Calculated properties

Compound & Space group & Theory & Crystal density [g/cc] & Decomposition energy (negative if stable) [meV atom⁻¹] & Cohesive energy per atom [eV per atom] & Density of states at the Fermi energy [per eV per atom] \\
\hline
calcium copper phosphide (Ca2Cu6P5) & I4/mmm, no. 139 & r²SCAN+rVV10 & 5.32 & 0 & 4.17 & 0.17 \\
ThW2Si2C & P4/mmm, no. 123 & r²SCAN & 11.55 & -24 & 6.91 & 0.40 \\